Computed values

compound	symmetry	system	theory	remark	result
NH₃ on Ni-terminated delta-Ni₂Si(100), cell setting b < a < c	-	surface cell area 1.05 nm²	RPBE//rev-vdW-DF2	not checked against measurements; the program warned about an electronic state	average adsorption energy per adsorbate at a coverage of 7.6 nm⁻² (negative if bound) -0.11 eV
pristine (0001) facet of Co	-	ordered monolayer of the phosphonic acid C4H11O3P (R-PO(OH)2 → RPO3H* + ½ H2, R = butyl), areal density 4.76 nm⁻², 1-molecule supercell	rev-vdW-DF2	not checked against measurements	energy of reaction per attached molecule starting from the unfunctionalised substrate and the gas (negative if downhill) -2.00 eV; SAM formation energy per area vs the unfunctionalized surface and gas-phase precursor (favorable when negative) -9.5 eV/nm²; substrate workfunction (WF) before SAM deposition 5.23 eV
RhSi(111) surface	Pnma, no. 62	outer planes as cut: Rh/Rh/Si/Rh at depths of 0.0/0.2/1.1/1.2 Å, axes: 5.6 × 3.1 × 6.4 Å	rev-vdW-DF2	not checked against measurements	surface energy per unit area (at mid-range chemical potentials) 2.2 J/m²; surface energy per unit area (Si-poor limit) 2.0 J/m²; surface energy per unit area (Si-rich limit) 2.4 J/m²
wurtzite ZnO	P63mc	Mn on Zn's site, charge +2, spin 3/2, about Cs symmetry, nucleus: Zn with 4 O at 1.94 to 2.13 Å, 3.28 Å from the atom with the most spin, mean of 3 alike	PBEsol on HSE06 geometries	the isotropic part lacks core polarization	isotropic hyperfine coupling constant of ⁶⁷Zn 3.13 MHz; axial component (A∥ − A_iso)/2 of the ⁶⁷Zn hyperfine tensor 0.28 MHz
a-In–Ga–Zn–O with cation ratio In:Ga:Zn = 1:1:4	-	In atom (with a share of the trapped electrons; neighbours O at 2.12, 2.16, 2.29 and 2.36 Å; nearest metal Zn at 2.80 Å; 4.91 Å from the defect) at an O vacancy holding one H (charge -1; as H on metal; the missing O was bonded to 4 Zn; nearest metals Zn at 1.9 Å, Zn at 2.1 Å, Zn at 2.1 Å, Zn at 2.8 Å and Zn at 3.0 Å)	DFT (r2SCAN)	not checked against measurements; a learned potential made the glass; it may ionize in a larger cell; metals trap two of the electrons, and in HSE06 such forms are almost never as stable as charge +1; without the cell's charged background, about 0.2 eV higher per unit of positive charge; with the core hole its sign may differ	initial-state contribution to the In 1s binding energy shift from the average over In atoms in the defect-free film 0.03 eV; ΔE_B(In 1s, initial state) with respect to the same site in the defect-free cell 0.38 eV
near-interfacial V_O center in the Al₂O₃ (amorphous)/β-Ga₂O₃(2̄01) stack	-	6.0 Å into the β-Ga2O3 from interface 2, at a site bonded to 4 Ga	TASK	one site in one model; shallow levels aren't counted	stable charge with the Fermi level at the VBM of β-Ga2O3 2 e; stable charge with the Fermi level at the CBM of β-Ga2O3 0.00 e
interstitial K in amorphous Si₃N₄	-	+1 charge state, average over supercells	r2SCAN+rVV10 on r2SCAN geometries	not checked against measurements; a learned potential made the glass; a saddle is unconfirmed; the guest binds to a flaw of the glass in some cells; a lower path may be missing	barrier to diffuse 10 Å from its lowest-energy site 5.66 eV
gaseous SbH(NHMe)2⁻	-	doublet, anion of: hydridobis(methylamido)antimony	ωB97X-D3(BJ)	the ion is at best metastable	Hirshfeld charge of the antimony atom -0.06 e; Hirshfeld atomic charge of the terminal H on the Sb centre -0.09 e; Hirshfeld charge on each methylamido ligand -0.42 e; Hirshfeld spin density on Sb 0.62; net Hirshfeld spin population at the lone H ligand of the central Sb 0.01; Hirshfeld spin population on each methylamido ligand 0.18
a-InGaZnO₄ (low density, 4.75 g/cc)	-	Ga atom (neighbours O at 1.82, 1.88 and 1.91 Å; H at 1.55 Å; nearest metal Zn at 2.96 Å; 1.55 Å from the defect) at an O vacancy holding one H (charge -1; as H on metal; the missing O was bonded to 2 In and 1 Ga; nearest metals Ga at 1.7 Å, In at 2.6 Å, Ga at 3.2 Å, Zn at 3.3 Å and In at 3.5 Å)	LAK on r2SCAN geometries	such values missed their lab check; a learned potential made the glass; it may ionize in a larger cell; metals trap two of the electrons, and in HSE06 such forms are almost never as stable as charge +1	C_Q(⁷¹Ga) -26.7 MHz; electric field gradient asymmetry parameter 0.10
disordered RuO2 layer on Ru(0001), with 3.8 OH per nm² (a model of ruthenium's native oxide)	-	reaction Ru(tmm)(CO)3 → Ru(tmm)(CO)2* + CO (Ru(tmm)(CO)3 = tricarbonyl(trimethylenemethane)ruthenium) at a full inhibitor layer of butanethiol (bound by BuSH + OH* → C4H9S* + H2O; 3.8 per nm²), less one molecule per cell,, 1.57 nm² cell	r2SCAN+rVV10	not checked against measurements; a spectator ligand has slipped on or left its metal; an unconfirmed saddle; its electronic state is in doubt; one patch of a glass that a learned potential made; the reference layer relaxed to a lower form	saddle-point energy relative to the isolated reactants 2.01 eV; E_TS(inhibited) − E_TS(uninhibited), each at its best site 1.69 eV
neutral P atom interacting with a neutral Rh atom in vacuum	-	collision: head-on, energy: CM frame, electronic state: lowest found	scalar-relativistic MP2	not checked against measurements; far from CCSD(T), as second order isn't enough	minimum approach distance at an energy of 1 eV 1.540 Å; minimum approach distance at an energy of 3 eV 1.494 Å
tetragonal (P42/nmc) Hf0.5Zr0.5O2 with Y on 12.5% of the cation sites and Nb on 12.5% of the cation sites	-	stress-free, one quasi-random Hf12Zr12Y4Nb4O64 cell	hybrid DFT (HSE06)	not checked against measurements	average ion-clamped dielectric constant ε_∞ 4.60
the gas-phase reaction TeMe(OiPr) → TeMe + OiPr	-	-	a collision-limit estimate on PBE0-D3(BJ)	not checked against measurements; spin-orbit coupling is treated only roughly	log10 of the upper limit to the high-pressure-limit rate constant (s⁻¹) at 200 °C -4.2; log10 of the upper limit to the high-pressure-limit rate constant (s⁻¹) at 300 °C -0.2; log10 of the upper limit to the high-pressure-limit rate constant (s⁻¹) at 400 °C 2.6
dissociative electron attachment to gas-phase Zn(NiPr₂) giving NiPr₂⁻ and Zn	-	-	PBE0-D3(BJ)//ωB97X-D3(BJ)	not checked against measurements	thermodynamic threshold (T = 0 K) -0.17 eV
gaseous TiBr4⁺	-	doublet, cation of: titanium tetrabromide	ωB97X-D3(BJ)	-	Hirshfeld charge of the titanium atom 0.41 e; Hirshfeld q_min(Br) 0.09 e; most positive bromine Hirshfeld atomic charge 0.21 e; Hirshfeld spin density on Ti -0.03; lowest spin population on an individual bromine atom from Hirshfeld analysis 0.01; maximum Hirshfeld spin population ρ_s(Br) 0.51
N on O's site with added H near the interface of amorphous Al2O3 on amorphous InGaZnO4	-	2.7 Å into the amorphous InGaZnO4 from interface 2	DFT (r2SCAN)	one site in one model; includes a wider rearrangement of the stack; an unsure charge correction; its depth differs with its charge; not checked against measurements	E_b(H) referenced to H interstitial 4.7 Å inside a-InGaZnO₄, bound > 0, E_F = E_V of a-InGaZnO₄ -0.66 eV; E_B, positive when bound, relative to interstitial H 4.7 Å deep in amorphous InGaZnO₄, E_F at the centre of the amorphous InGaZnO₄ gap -0.01 eV
copper cluster containing 6 atoms on alpha-cristobalite SiO₂(101), single silanol density 4.9 per nm²	-	lowest-energy structure lying parallel to the surface	r2SCAN+rVV10	the flat form isn't level	shortest Cu-Cu internuclear distance in the cluster 2.29 Å; distance to the nearest surface O atom 2.03 Å; net Bader charge of the cluster 0.12 e; net spin magnetization of the cluster by Hirshfeld partitioning 0.0 μB; E_adh (vs. isolated cluster at its as-adsorbed geometry, positive if bound) 2.03 eV
neutral Ir atom interacting with a neutral Pt atom in vacuum	-	energy: CM frame, scattering: classical, potential: repulsive part, state: lowest found	scalar-relativistic PBE0	not checked against measurements	diffusion cross section at 100 eV 5.40 Å²; diffusion cross section at 300 eV 3.69 Å²; diffusion cross section at 1000 eV 2.25 Å²; diffusion cross section at 3000 eV 1.33 Å²
Cl-substituted 2H-WS₂ (P63/mmc, 2.08% of S replaced, N_Cl = 7.7×10²⁰ cm⁻³)	-	layered crystal in bulk form, neutral dopant superlattice, r2SCAN+rVV10 cell parameters of the undoped host, SOC excluded	r2SCAN on r2SCAN+rVV10 geometries	not checked against measurements	change in energy on doping of the lowest level arising from the conduction band edge splitting -0.188 eV; Bloch spectral weight of the lowest-lying level of the split CB edge 28 %; dopant-induced shift of the second-lowest CBM sublevel -0.091 eV; spectral weight carried by the second-lowest level arising from the conduction-band-edge splitting 14 %; doping-induced shift of the third-lowest sublevel of the split conduction band edge -0.038 eV; spectral weight of the third-lowest level into which the conduction band edge splits 27 %
gas-phase reaction CH3CH2SH + cyclo[OSiH2OSiH2OSiH2OSiH2] → CH3CH2SSiH2OSiH2OSiH2OSiH2OH	-	second reactant: a molecular model of a siloxane ring of four Si; surface modeled: silica	transition-state theory with Eckart tunneling on PBE0-D3(BJ)//ωB97X-D3(BJ)	not checked against measurements	log10 of the high-pressure-limit rate constant (cm³ molecule⁻¹ s⁻¹) at 100 °C -31.8; log10 of the high-pressure-limit rate constant (cm³ molecule⁻¹ s⁻¹) at 200 °C -28.4; log10 of the high-pressure-limit rate constant (cm³ molecule⁻¹ s⁻¹) at 300 °C -26.1; log10 of the high-pressure-limit rate constant (cm³ molecule⁻¹ s⁻¹) at 400 °C -24.5
electron-induced dipolar dissociation of gaseous BH₂(NCO) into H⁻ and BH(NCO)⁺	-	-	r2SCAN-D4//ωB97X-D3(BJ)	not checked against measurements	thermodynamic threshold (T = 0 K) 10.64 eV
gas-phase abstraction reaction of TiBr₄ with SiCl₃ to give TiBr₃ and SiBrCl₃	-	-	ωB97X-D3(BJ)	-	length of the first reactant's titanium–bromine bond undergoing reaction 2.30 Å; Mayer's bond order for the reacting titanium-bromine bond in the first-listed reactant 1.24; Hirshfeld partial charge on the Ti atom of the first reactant 0.30 e
2H-WSe₂	-	Rh-for-W substitution (RhW)	hybrid DFT (HSE06)	-	no-phonon line energy for hole trapping by the defect in charge state -1 0.78 eV; d_FC (hole capture, initial charge state -1) 0.13 eV; average phonon energy for hole capture in charge state -1 16 meV; classical hole capture barrier (q = -1) 0.86 eV; emission peak energy for radiative hole capture in charge state -1 0.66 eV; emission linewidth at 300 K for hole capture by the -1 charge state 0.19 eV
decomposition of adsorbed CCCCC to adsorbed CCC and adsorbed C2 on Al/Co-terminated CoAl(110)	-	-	RPBE//rev-vdW-DF2	not checked against measurements; the program warned about an electronic state	reaction energy for separately adsorbed reactants and products 0.06 eV
chlorinated monoclinic HfO2(-111), with 2.3 terminal Cl and 6.9 bridging Cl per nm²	-	surface Hf atom (bonded to 4 O and 3 Cl; 2.1 Å below the surface's top heavy atom; one of 3 alike)	HSE06 ΔSCF on r2SCAN+rVV10 geometries	its lab check passed, but had no case like this; less sure for a transition metal in a compound	Hf 4f7/2 binding energy shift relative to the substrate peak 0.15 eV
neutral Co atom interacting with a neutral Zr atom in vacuum	-	lowest unrestricted SCF solution located	scalar-relativistic Hartree-Fock	unlike r2SCAN's	excess of α over β electrons at an interatomic distance of 0.5 Å 3
MoSi₂	I4/mmm, no. 139	Pd-for-Mo substitution (PdMo)	DFT (r2SCAN)	-	relaxation volume in a 225-site supercell 2.3 Å³; shortest defect–Si distance 2.64 Å; Bader charge on the Pd point-defect atom -0.63 e
a-In–Ga–Zn–O with cation ratio In:Ga:Zn = 1:2:1	-	O atom (bonded to 1 In and 2 Ga; 2.44 Å from the defect) at interstitial H (charge +1; as a hydroxyl; nearest metals Zn at 2.4 Å, Ga at 2.4 Å, In at 2.4 Å, Ga at 2.8 Å and In at 2.8 Å)	LAK on r2SCAN geometries	such values missed their lab check; a learned potential made the glass	¹⁷O quadrupole coupling C_Q (eQV_zz/h) 5.81 MHz
dissociative electron attachment to gas-phase AsI₂ yielding AsI⁻ + I	-	-	r2SCAN-D4//ωB97X-D3(BJ)	not checked against measurements	thermodynamic threshold (T = 0 K) 0.62 eV
amorphous Ta2O5 with 4.7 OH per nm²	-	reaction O-H* + Hf(MeCp)2Me(OMe) → O-Hf(MeCp)2(OMe)* + CH4 (Hf(MeCp)2Me(OMe) = methoxo(methyl)bis(methylcyclopentadienyl)hafnium), 1.27 nm² cell, gas at 10 Pa	transition-state theory on optB88-vdW//r2SCAN+rVV10	r2SCAN+rVV10 missed its lab check on sticking probabilities; one patch of a glass that a learned potential made; the adsorbed molecule has a nearly broken bond; the slab has a lower form	common logarithm of the net per-site reaction rate in s⁻¹ at 150 °C, competition from other reactions ignored 4.1; common logarithm of the net per-site reaction rate in s⁻¹ at 250 °C, competition from other reactions ignored 4.1; common logarithm of the net per-site reaction rate in s⁻¹ at 350 °C, competition from other reactions ignored 4.0; common logarithm of the net per-site reaction rate in s⁻¹ at 450 °C, competition from other reactions ignored 3.9
adsorbed TiCl₄ on θ-phase TaN(0001) with every next-layer N site taken by NH	-	molecular adsorption, coverage 1.12 nm⁻²	r2SCAN+rVV10	an idealized termination	energy cost of deforming the surface to its adsorbed geometry 0.02 eV; distortion energy of the adsorbate, E_dist,ads 0.12 eV; interaction energy of the strained adsorbate and surface in the distortion/interaction analysis -1.06 eV; E_c^nl contribution to E_ads -0.36 eV; adsorption ΔZPE -0.01 eV; highest harmonic ν̃ of the adsorbate 483 cm-1
molecule of N₂ occupying an interstice in an amorphous oxide of In and Zn in the atomic ratio 5:1	-	at a site beside a void where it rests at charge 0 as an N2 molecule, with N bonded to In at 2.53 Å, and N bonded to In at 2.57 Å, Fermi level at the conduction band minimum, against N2 gas	HISS	a learned potential made the glass; not checked against measurements; without dispersion; one site in one model; includes a lasting rearrangement of the glass	formation energy in charge state 0 1.26 eV